Calculated properties

Calculations on the (110) face of YAgCu (I4mm) (12.5 Å film) with LDA (VWN) yield a D(E) averaged from about 0.2 eV below to about 0.2 eV above EF of 0.591 states/eV per atom.